{"formula": "monoclinic HfO2", "sg": "P21/c", "case": "C on O's site, charge -2, on the O site with 4 Hf at 2.14 to 2.25 Å", "xc": "r²SCAN", "remark": "such values missed their lab check", "initial-state O 1s binding-energy shift from the perfect crystal (one atom 2.6 Å from the defect's centre) [eV]": -0.69, "initial-state O 1s binding-energy shift from the perfect crystal (one atom 2.7 Å from the defect's centre, the lower in value of 2 sorts there) [eV]": -0.60, "initial-state O 1s binding-energy shift from the perfect crystal (one atom 2.7 Å from the defect's centre, the higher in value of 2 sorts there) [eV]": -0.52, "initial-state O 1s binding-energy shift from the perfect crystal (mean over 2 atoms 2.8 Å from the defect's centre) [eV]": -0.52, "initial-state O 1s binding-energy shift from the perfect crystal (mean over 2 atoms 3.0 Å from the defect's centre, the lower in value of 2 sorts there) [eV]": -0.47, "initial-state O 1s binding-energy shift from the perfect crystal (one atom 3.0 Å from the defect's centre, the higher in value of 2 sorts there) [eV]": -0.40}